{"formula": "clean tungsten (110) surface", "case": "reaction MoO2(acac)2 → MoO(acac)2* + O* (MoO2(acac)2 = bis(acetylacetonato)dioxomolybdenum) at a full inhibitor layer of acetic acid (bound by AcOH → C2H3O2* + ½ H2; 7.4 per nm²), 1.48 nm² cell", "xc": "r2SCAN+rVV10", "remark": "not checked against measurements; from a constrained structure, not a true saddle; the inhibitors move aside, over an unknown barrier", "transition-state energy (relative to the separated reactants) [eV]": 3.80, "activation barrier (from the adsorbed state) [eV]": 4.62, "shift of the transition-state energy by the inhibitor (inhibited less uninhibited surface, each at its best site) [eV]": 10.06}
{"formula": "clean copper (111) surface", "case": "reaction [C2H3O2]* + Ru(chd)(CO)3 → [C2H3O2]Ru(chd)(CO)2* + CO (Ru(chd)(CO)3 = tricarbonyl(1,3-cyclohexadiene)ruthenium) at a full inhibitor layer of acetic acid (bound by AcOH → C2H3O2* + ½ H2; 6.7 per nm²), less one molecule per cell,, 1.48 nm² cell", "xc": "rev-vdW-DF2//r2SCAN+rVV10", "remark": "not checked against measurements; an unconfirmed saddle", "transition-state energy (relative to the separated reactants) [eV]": 1.52, "activation barrier (from the adsorbed state) [eV]": 2.07}
{"formula": "amorphous SiO2 with 4.1 OH per nm²", "case": "reaction O-H* + RuO4 → O-RuO3(OH)* at a full inhibitor layer of (dimethylamino)dimethyl(octyl)silane (bound by SiMe2(nOct)(NMe2) + H* → SiC10H23* + C2H7N; 2.8 per nm²), less one molecule per cell,, 1.45 nm² cell", "xc": "rev-vdW-DF2//r2SCAN+rVV10", "remark": "not checked against measurements; an unconfirmed saddle; one patch of a glass that a learned potential made; the reference layer relaxed to a lower form; the slab has a lower form", "transition-state energy (relative to the separated reactants) [eV]": 0.90, "activation barrier (from the adsorbed state) [eV]": 1.28, "shift of the transition-state energy by the inhibitor (inhibited less uninhibited surface, each at its best site) [eV]": 0.19}
{"formula": "clean ruthenium (0001) surface", "case": "reaction Ru(tmm)(CO)3 → Ru(tmm)(CO)2* + CO* (Ru(tmm)(CO)3 = tricarbonyl(trimethylenemethane)ruthenium) at a full inhibitor layer of (3-aminopropyl)triethoxysilane (bound by APTES → SiC9H22NO3* + ½ H2; 1.3 per nm²), less one molecule per cell,, 1.57 nm² cell", "xc": "r2SCAN+rVV10", "remark": "not checked against measurements; from a constrained structure, not a true saddle", "transition-state energy (relative to the separated reactants) [eV]": -4.05, "shift of the transition-state energy by the inhibitor (inhibited less uninhibited surface, each at its best site) [eV]": -0.11}
{"formula": "amorphous HfO₂ surface with an OH density of 6.7 nm⁻²", "case": "reaction O-H* + HfCpCl3 → O-HfCl3* + CpH (HfCpCl3 = trichloro(cyclopentadienyl)hafnium) at a full inhibitor layer of aniline (bound by aniline + OH* → C6H6N* + H2O; 4.2 per nm²), 1.19 nm² cell", "xc": "r2SCAN+rVV10", "remark": "not checked against measurements; a surface atom is drawn up, over an unknown barrier; from a constrained structure, not a true saddle; one patch of a glass that a learned potential made; the inhibitors move aside, over an unknown barrier", "transition-state energy (relative to the separated reactants) [eV]": 3.14, "activation barrier (from the adsorbed state) [eV]": 3.74, "shift of the transition-state energy by the inhibitor (inhibited less uninhibited surface, each at its best site) [eV]": 4.38}
{"formula": "clean TiN(100)", "case": "reaction Mo(cht)(CO)3 → Mo(cht)(CO)2* + CO* (Mo(cht)(CO)3 = tricarbonyl(cycloheptatriene)molybdenum) at a full inhibitor layer of acetylacetone (enol) (bound by Hacac → C5H7O2* + ½ H2; 3.4 per nm²), 1.78 nm² cell", "xc": "optB88-vdW//r2SCAN+rVV10", "remark": "not checked against measurements; from a constrained structure, not a true saddle", "transition-state energy (relative to the separated reactants) [eV]": 3.67, "shift of the transition-state energy by the inhibitor (inhibited less uninhibited surface, each at its best site) [eV]": 4.52}